With r²SCAN, we obtain for Co2Pd3Pt3 [No. 69] a volume of 14.3 Å³/atom.
With LC-ωPBE, we obtain for Li2SiSSe2 [No. 44] a volume of 20.7 Å³/atom.